We ran optB88-vdW on HfPtSSe3 (P3m1) and found that its volume is 23.3 Å³/atom.